caesium peroxide (CsO) in Immm, +1% (100) biaxial strain
functional: HSE06@PBE
calculated energy band gap: 3.44 eV

Ti4CoAlN2 in P-6m2, at 4.5 GPa
functional: PBEsol
calculated energy band gap: 0.00 eV